Simulation summary

| crystal | space group | theory | highest phonon frequency [cm-1] | mean phonon frequency [cm-1] | Debye temperature of the mean phonon frequency [K] | widest phonon gap [cm-1] | zero point energy [meV/atom] | isochoric specific heat at 298 K [J/(g K)] |
|---|---|---|---|---|---|---|---|---|
| SrV$_3$O$_7$ | Pnma, no. 62 | r2SCAN+U | 1062 | 392 | 753 | 225 | 73.0 | 0.571 |